| formula | space group | system | functional | remark | result |
|---|---|---|---|---|---|
| 4H-SiC | P63mc | hydrogen-magnesium pair (H_i–Mg_Si), 4H polytype, charge -1, on the Si site with 4 C at 1.88 to 1.89 Å, atom: Mg with 1 H at 1.73 Å and 4 C at 2.00 to 2.55 Å, part of the defect | r2SCAN ΔSCF | such values missed their lab check, which had only other elements; the frozen core may make Mg's shifts 10 to 20% too large | core-level Mg 2p binding-energy shift (relative to Mg on Si's site at charge -2) 1.08 eV; initial-state part of the Mg 2p shift (relative to Mg on Si's site at charge -2) 1.07 eV; final-state (screening) part of the Mg 2p shift (relative to Mg on Si's site at charge -2) 0.01 eV |
| β-Si3N4 | P63/m | magnesium-carbon pair (Mg_Si–C_Si), charge 0, atom: Mg with 4 N at 1.93 to 2.07 Å, part of the defect | HSE06 ΔSCF on r2SCAN geometries | such values missed their lab check, which had only other elements; the frozen core may make Mg's shifts 10 to 20% too large | core-level Mg 2p binding-energy shift (relative to Mg on Si's site at charge -2) 1.97 eV |
| B1 MgO | - | hydrogen-hydrogen pair (H_i–H_i), charge 0, atom: Mg with 2 H at 1.84 to 1.98 Å and 5 O at 2.00 to 2.19 Å, 1.8 Å from the defect | HSE06 ΔSCF on r2SCAN geometries | such values missed their lab check, which had only other elements; the frozen core may make Mg's shifts 10 to 20% too large | core-level Mg 2p binding-energy shift (relative to the perfect crystal) 0.37 eV |
| HfZrO4 | Pc | magnesium-carbon pair (Mg_Hf–C_O), polar orthorhombic phase, Hf and Zr in alternate (001) planes, charge +2, on the O site with 2 Hf at 2.04 to 2.13 Å and 1 Zr at 2.17 Å, atom: Mg with 6 O at 1.91 to 2.28 Å and 1 C at 2.34 Å, part of the defect | HSE06 ΔSCF on r2SCAN geometries | such values missed their lab check, which had only other elements; the frozen core may make Mg's shifts 10 to 20% too large | core-level Mg 2p binding-energy shift (relative to Mg on Hf's site at charge -2) 0.48 eV |
| monoclinic HfO2 | P21/c | C on O's site next to Mg on Hf's site, charge +2, on the O site with 3 Hf at 2.04 to 2.14 Å, atom: Mg with 6 O at 1.96 to 2.44 Å and 1 C at 2.34 Å, part of the defect | PBEsol ΔSCF on r2SCAN geometries | such values missed their lab check, which had only other elements; the frozen core may make Mg's shifts 10 to 20% too large | core-level Mg 2p binding-energy shift (relative to Mg on Hf's site at charge -2) 1.10 eV |
| α-quartz SiO2 | - | sulfur-magnesium pair (S_O–Mg_Si), charge +2, atom: Mg with 4 O at 1.88 to 2.10 Å and 1 Si at 2.62 Å, part of the defect | PBEsol ΔSCF on r2SCAN geometries | such values missed their lab check, which had only other elements; the frozen core may make Mg's shifts 10 to 20% too large | core-level Mg 2p binding-energy shift (relative to Mg on Si's site at charge -2) 6.99 eV |
| C | Fd-3m | Mg on C's site next to interstitial H, charge -1, atom: Mg with 1 H at 1.56 Å and 10 C at 1.78 to 2.51 Å, part of the defect | r2SCAN ΔSCF | such values missed their lab check, which had only other elements; the frozen core may make Mg's shifts 10 to 20% too large | core-level Mg 2p binding-energy shift (relative to Mg on C's site at charge -2) 2.61 eV; initial-state part of the Mg 2p shift (relative to Mg on C's site at charge -2) 2.49 eV; final-state (screening) part of the Mg 2p shift (relative to Mg on C's site at charge -2) 0.12 eV |
| α-Al2O3 | R-3c | vacancy-magnesium pair (V_O–Mg_Al), charge +1, atom: Mg with 5 O at 1.91 to 2.06 Å, part of the defect | HSE06 ΔSCF on r2SCAN geometries | such values missed their lab check, which had only other elements; the frozen core may make Mg's shifts 10 to 20% too large | core-level Mg 2p binding-energy shift (relative to Mg on Al's site at charge -1) 1.44 eV |
| InGaZnO4 | P2/m | tungsten-magnesium pair (W_In–Mg_Zn), Ga and Zn ordered in rows, charge +3, on the In site with 6 O at 2.15 to 2.21 Å, atom: Mg with 5 O at 1.95 to 2.12 Å, part of the defect | r2SCAN ΔSCF | such values missed their lab check, which had only other elements; the frozen core may make Mg's shifts 10 to 20% too large | core-level Mg 2p binding-energy shift (relative to Mg on Zn's site at charge 0) 0.91 eV; initial-state part of the Mg 2p shift (relative to Mg on Zn's site at charge 0) 0.91 eV; final-state (screening) part of the Mg 2p shift (relative to Mg on Zn's site at charge 0) 0.00 eV |
| wurtzite ZnO | - | magnesium-fluorine pair (Mg_Zn–F_O), charge +1, atom: Mg with 3 O at 1.93 to 1.94 Å and 1 F at 1.97 Å, part of the defect | HSE06 ΔSCF on r2SCAN geometries | such values missed their lab check, which had only other elements; the frozen core may make Mg's shifts 10 to 20% too large | core-level Mg 2p binding-energy shift (relative to Mg on Zn's site at charge 0) 1.03 eV |